Simulation summary

## amorphous InGaZnO$_{4}$, Ga atom (bonded to 5 O; 3.28 Å from the defect) at an O vacancy holding one H (charge -1; as H on metal; the missing O was bonded to 3 In and 1 Zn; nearest metals Zn at 1.5 Å, Zn at 1.7 Å, Zn at 1.8 Å, Zn at 2.4 Å and Zn at 3.2 Å)
r2SCAN results
remark: such values missed their lab check; a learned potential made the glass; metals trap two of the electrons, and in HSE06 such forms are almost never as stable as charge +1; includes a lasting rearrangement of the glass
quadrupole coupling C_Q of ⁷¹Ga: -19.2 MHz
field-gradient asymmetry η: 0.14